Computed values

HfCo2In (space group Fm-3m, cubic) | GGA-PBEsol (remark: without LO-TO splitting) | highest zone-center phonon frequency 212 cm⁻¹